Computed values

Compound, Space group, Method, Result
ordered FrI0.75Cl0.25, "Cmmm, no. 65", r2SCAN+rVV10, nearest neighbours (Fr–Cl) 3.64 Å; nearest neighbours (Fr–I) 3.82 Å
AuSi, "C2/m, no. 12", DFT-r2SCAN, nearest neighbours (Si–Si) 2.38 Å; nearest neighbours (Au–Si) 2.45 Å
LiCl3, P21/m, r2SCAN+rVV10, nearest neighbours (Cl–Cl) 2.00 Å; nearest neighbours (Li–Cl) 2.40 Å
ordered ZrGe0.5Si0.5Se, "P-4m2, no. 115", DFT-r2SCAN, nearest neighbours (Ge–Si) 2.59 Å; nearest neighbours (Zr–Se) 2.78 Å
Zr2TiNi3PdAs4, "Pm, no. 6", DFT-r2SCAN, nearest neighbours (Ni–As) 2.35 Å; nearest neighbours (Pd–As) 2.44 Å; nearest neighbours (Zr–As) 2.61 Å; nearest neighbours (Ti–As) 2.64 Å
CaMgAu, "Pnma, no. 62", DFT-r2SCAN, nearest neighbours (Mg–Au) 2.81 Å; nearest neighbours (Ca–Au) 3.13 Å
Rb2KGaBr4, "P2/m, no. 10", r2SCAN+rVV10, nearest neighbours (Ga–Br) 3.19 Å; nearest neighbours (K–Br) 3.25 Å; nearest neighbours (Rb–Br) 3.37 Å
KBi(IO3)3(OH), "P-1, no. 2", DFT-r2SCAN, nearest neighbours (H–O) 0.96 Å; nearest neighbours (I–O) 1.80 Å; nearest neighbours (Bi–O) 2.16 Å; nearest neighbours (K–O) 2.67 Å